Simulation summary

formula; symmetry; case; functional; result
Na₂PtH₆; No. 225; -; vdW-DF; "Poisson's ratio from the Hill-averaged bulk and shear moduli 0.222; polycrystalline P-wave velocity 3.410 km/s; v_t (polycrystal) 2.038 km/s; Debye temperature (elastic) 298.2 K"
Lu₄Ti₃O₁₂; No. 148; -; DFT-PBE; calculated E_g (direct) 2.704 eV
Mg₃Al₂N₄; No. 15; -1.2% uniaxial strain along [100]; DFT-PBEsol; "hole conductivity effective mass (directional harmonic mean) 0.730 m0; energy relative to the unstrained structure 0.612 meV per atom; stress along the uniaxial loading direction (positive for tension) -1.480 GPa"
GdBGeO5; P31; -; PBE+U; largest atomic spin magnetic moment 6.840 μB
Cr₂FeCoO₆; No. 146; -; DFT-PBEsol; magnetic moment per atom 1.1 μB per atom
ordered Sc₀.₂₅In₀.₂₅Al₀.₅N; No. 82; +2% biaxial strain in the (001) plane; DFT (LDA); atomic volume 12 A^3/atom
Hf₂ZrSnS₈; No. 111; at 5 GPa; DFT (LDA); average electron effective mass 0.24 m0
ordered Ta₀.₅Nb₀.₅W₂.₅Mo₀.₅; No. 160; +1.6% biaxial strain in the (0001) plane; DFT-PBEsol; calculated bandgap energy 0.0 eV
YSc₂N₃; No. 139; +2.4% biaxial strain in the (001) plane, other dimensions held; DFT-r2SCAN; "average nearest-neighbor distance 2.241 Å; shortest center-to-vertex distance in the Y coordination polyhedron 2.390 Å; longest Y–X distance (X = first-shell neighbor) 2.402 Å"
Ge4N4OS; Cm; -1% uniaxial strain along [010]; HSE06@PBE; calculated E_g (direct) 4.247 eV
K₂NaCl₃; No. 164; +0.75% biaxial strain in the (0001) plane; GW (G₀W₀@LDA); calculated bandgap energy 8.0 eV
bismuth chloride; -; 2D form, -2.4% biaxial strain in its plane; DFT-PBEsol; "average nearest-neighbor distance 2.713 Å; thickness between the outermost atoms 3.141 Å; shortest center-to-vertex distance in the Cl coordination polyhedron 2.713 Å; longest Cl–X distance (X = first-shell neighbor) 2.713 Å"